r2SCAN meta-GGA predicts that a random alloy of Ag1.5Cu0.5ZnSiS4 [Pc] has a ΔH_mix of 8.8 meV atom⁻¹, an interaction parameter Ω of 0.188 eV per shared site, a calculated density of 4.30 g/cc and a relative excess volume V^E/V_Vegard of -0.1 %. r2SCAN meta-GGA predicts that the Al_Zr-Ga_Hf associate in HfZrO4 [Pc, no. 7] (an ordered alloy) (remark: the host may rearrange around Al_Zr–Ga_Hf(+1); the host may rearrange around Al_Zr–Ga_Hf(0)) has a charge-state transition level (+/0) referenced to the VBM of 0.16 eV. r2SCAN meta-GGA predicts that Si_i migration in ZnSe (q=0) has an E_m (3D) of 0.67 eV. r2SCAN+rVV10 predicts that the (001) La3Y2ScTe6 surface [C2/m, no. 12] (terminated by a half layer of Sc, with Te beneath) has a Sc surface-atom displacement along the outward normal, referenced to the slab center of -0.78 Å. r2SCAN meta-GGA gives neutral Vac_Ag in Ag4(SO4)Te [P213, no. 198] (site 12b at 0.03 0.1 0.29, Ag-rich) an E_f of 1.1 eV. HSE06 hybrid DFT gives the (111) surface of Cs3NpO4(OH)2·3H2O [C2/c] (ending in H (out of OH) over O (out of OH), H (out of OH), CsH, H, O (out of OH) and OH, from the bulk band edges) an ionization potential of 5.8 eV. r2SCAN meta-GGA predicts that the (310) surface of skutterudite IrP3 [Im-3] (ending in half a plane of Ir over P, from the bulk band edges) has a CBM depth below vacuum of 3.7 eV. DD-RSH-CAM predicts that Si_Al in chalcopyrite GaAlP2 has a charge-state transition level (+/0) referenced to the VBM of 2.36 eV and a charge-state transition level (+/0) under the CBM of 0.05 eV.